DFT results

DFT-PBEsol run on K₂Mg₂PSb in Imma finished: atomic volume = 28 Å³/atom
DFT (LDA) run on AlAsB₂P₂ in I4̄m2, ε_[001] = +1%, uniaxial finished: atomic volume = 15 Å³/atom